DFT (r2SCAN) gives Ir5Pt3 (space group P4/mmm) an a-axis length of 2.741 Å, a lattice parameter c of 15.57 Å, a calculated density of 21.95 g/cm3 and a mean nearest-neighbour (NN) spacing of 2.700 Å.
v2-sregTM gives FeIn2 (space group Fmmm) (remark: not the ground state) a magnetic moment per atom of 0.00 μB/atom.
SevenNet-0 (machine-learned potential) predicts that NaSc2BiO6 (space group R3) has an incompressibility of 110 GPa.
GW (G₀W₀@r2SCAN) gives silicon carbide (space group P-6m2) (-2% uniaxial strain parallel to [0001]) a theoretical direct gap Eg,dir of 2.728 eV. When unstrained SiC (3C, F-43m) is measured, the smallest direct gap is 6.0 eV (298 K).
vdW-DF-cx predicts that NiPdAg2O4 (space group P2/m) (-1% biaxial strain in the (001) plane) has a theoretical band gap Eg of 0.00 eV.
optB88-vdW gives magnesium silicon nitride (space group Cm) (remark: doubtful: it includes the strain energy of another functional's geometry) a ΔHf of -1.24 eV per atom.
DFT (r2SCAN) gives MgLa2SiO6 (space group I4/m) (biaxially strained by +2.4% in the (001) plane) an E_strain of 13.29 meV atom⁻¹ and an average in-plane normal stress (+ tensile, − compressive) of 7.652 GPa.
MACE-MPA-0 (machine-learned potential) predicts that GaAl2As2Sb (space group Pm) has a V/N of 25.2 Å3/atom.
hybrid DFT (HSE06) gives Mg4SSeTe2 (space group R3m) a theoretical band gap Eg of 2.43 eV.
DFT (r2SCAN) predicts that VGaF6 (space group R-3) (on the lattice of NiGaF6) has a mean nearest-neighbour (NN) spacing of 1.888 Å and a ⟨d⟩ from the V site to its 6 NNs of 1.931 Å.
LAK predicts that FeSnSi (space group I4/mmm) (remark: doubtful: it includes the strain energy of another functional's geometry) has a mixing enthalpy with respect to P4/mmm FeSi2 and P4/mmm FeSn2 of 126.2 meV atom⁻¹.
MACE-MPA-0 (machine-learned potential) predicts that LaMnSbO6 (space group P312) (biaxially strained by -3% in the (10-10) plane) (remark: without LO-TO splitting) has a top zone-centre optical mode of 684 cm-1.